DFT results

Q: What does HSEsol give for Pt_Rh in RhRuBa2Ge2 in P-4m2 (1 out of 4)?
A: The near-Fermi-level density of states (DOS, window half-width ≈ 0.4 eV) is 0.494 states/eV per atom.